First-principles data

| Formula | Functional | Remark | Result |
|---|---|---|---|
| Pt(001)/MgGa2O4(001) stack | r2SCAN+rVV10 with HSE06 band edges | - | electron barrier 2.19 eV |
| a-ZrO2/largely disordered LaNb interface, with 7 O/nm² at the interface | r2SCAN with HSE06 band edges | a learned potential made the glass; doubtful | hole barrier 4.40 eV |
| cubic AlAs(110) deposited on cubic antiperovskite K3OI(100) | r2SCAN+rVV10 | - | work of separation 1.08 J/m²; shortest distance across 1.69 Å; interface dipole 2.13 eV |
| TaNi2Te3 in bilayer form | r2SCAN+rVV10 | - | normal stiffness 54.7 GPa/nm; shear stiffness 15.3 GPa/nm; gap between the layers' outermost nuclei 3.131 Å |